Calculated properties

1. Pb$_3$ZrF$_{10}$ [Cmcm, No. 63]: r²SCAN shifted to the HSE06 gap zero-frequency electronic refractive index 1.78, high-frequency relative permittivity 3.16, 589 nm refractive index 1.80, optical birefringence (λ → ∞) 0.021, birefringence value (Δn) at λ = 589 nm 0.022, Abbe no. 44
2. C$_6$H$_{10}$N$_4$O$_4$ [P-1, No. 2]: r²SCAN+rVV10 shifted to the HSE06 gap zero-frequency electronic refractive index 1.63, high-frequency relative permittivity 2.66, 589 nm refractive index 1.65, optical birefringence (λ → ∞) 0.320, birefringence value (Δn) at λ = 589 nm 0.343, Abbe no. 42